Simulation summary

* Ti3V2Zn (space group P4/mmm, no. 123): r2SCAN plasma frequency 1.63 eV, rms Fermi velocity 2.29 ×10⁵ m/s, resistivity times mean free path 45.8 ×10⁻¹⁶ Ω m², lowest plasma frequency 1.62 eV, highest plasma frequency 1.66 eV, resistivity times mean free path along best axis 42.9 ×10⁻¹⁶ Ω m²
* La2CoPtGe4 (space group Amm2, no. 38): r2SCAN plasma frequency 2.70 eV, rms Fermi velocity 3.79 ×10⁵ m/s, resistivity times mean free path 28.6 ×10⁻¹⁶ Ω m², lowest plasma frequency 1.55 eV, highest plasma frequency 3.51 eV, resistivity times mean free path along best axis 18.9 ×10⁻¹⁶ Ω m²
* Zr2Ta3Ga4 (space group P21/c, no. 14): r2SCAN plasma frequency 2.43 eV, rms Fermi velocity 2.79 ×10⁵ m/s, resistivity times mean free path 25.2 ×10⁻¹⁶ Ω m², lowest plasma frequency 2.05 eV, highest plasma frequency 2.73 eV, resistivity times mean free path along best axis 19.8 ×10⁻¹⁶ Ω m²
* YCo3Zn2 (space group P6/mmm): r2SCAN plasma frequency 4.42 eV, rms Fermi velocity 5.84 ×10⁵ m/s, resistivity times mean free path 16.5 ×10⁻¹⁶ Ω m², lowest plasma frequency 3.41 eV, highest plasma frequency 5.94 eV, resistivity times mean free path along best axis 10.6 ×10⁻¹⁶ Ω m²
* ScPd2AgAl2 (space group P-3m1): r2SCAN plasma frequency 5.65 eV, rms Fermi velocity 6.97 ×10⁵ m/s, resistivity times mean free path 11.1 ×10⁻¹⁶ Ω m², lowest plasma frequency 4.78 eV, highest plasma frequency 6.04 eV, resistivity times mean free path along best axis 9.91 ×10⁻¹⁶ Ω m²
* Y2Pd5Ga3 (space group Cmc21, no. 36): r2SCAN plasma frequency 3.12 eV, rms Fermi velocity 3.96 ×10⁵ m/s, resistivity times mean free path 22.9 ×10⁻¹⁶ Ω m², lowest plasma frequency 1.95 eV, highest plasma frequency 4.27 eV, resistivity times mean free path along best axis 12.3 ×10⁻¹⁶ Ω m²
* ScZrPd2 (space group Cmcm, no. 63): r2SCAN plasma frequency 3.81 eV, rms Fermi velocity 3.82 ×10⁵ m/s, resistivity times mean free path 13.8 ×10⁻¹⁶ Ω m², lowest plasma frequency 2.93 eV, highest plasma frequency 4.53 eV, resistivity times mean free path along best axis 10.4 ×10⁻¹⁶ Ω m²
* CaRu2Zn2B (space group P4/mmm, no. 123): r2SCAN plasma frequency 3.18 eV, rms Fermi velocity 3.08 ×10⁵ m/s, resistivity times mean free path 17.1 ×10⁻¹⁶ Ω m², lowest plasma frequency 2.94 eV, highest plasma frequency 3.60 eV, resistivity times mean free path along best axis 15.2 ×10⁻¹⁶ Ω m²